[PBEsol] tetragonal P42/nmc ZrO₂ with Si substituting 9.38% of the cations, fully relaxed, single Zr₂₉Si₃O₆₄ SQS (remark: the same calculation in r2SCAN+rVV10 missed its lab check; the tetragonal cell is distorted, and is tetragonal only on average; the cell is held, and may deform if free): mean static dielectric constant at fixed strain = 44.3, lowest principal clamped static permittivity ε^S = 20.4, median principal value of the static relative permittivity tensor, constant strain = 42.6, maximum principal value of the clamped static dielectric tensor (constant strain) = 70.0